Simulation summary

Task: estimate the RPBE on r2SCAN geometries result for one impact of a neutral 25 eV Ar atom on initially bare Si(100), with buckled dimers (p(2×2)), after adding 13.5 F per nm² (incident along the normal, aimed at a point 0.1 Å from the highest Si atom, on a line that passes 1.30 Å from F 0.8 Å above the top and 1.50 Å from F 0.6 Å above the top, slab at 0 K) (remark: not checked against measurements; one trajectory, not a mean).
Answer: permanent energy change of the relaxed substrate and any sputtered or scattered species at rest, referenced to the unbombarded substrate and free projectile 1.14 eV

Task: estimate the r2SCAN+rVV10 on r2SCAN geometries result for one impact of a neutral 35 eV Ar atom on fluorinated monoclinic HfO<sub>2</sub>(-111) with 18.3 × 10¹⁴ F atoms/cm² (incident along the normal, aimed at a point 0.1 Å from the highest Hf atom, on a line that passes 0.54 Å from F 1.8 Å above the top and 0.10 Å from Hf at the top, slab at 0 K) (remark: not checked against measurements; one trajectory, not a mean).
Answer: permanent energy change of the relaxed substrate and any sputtered or scattered species at rest, referenced to the unbombarded substrate and free projectile 1.86 eV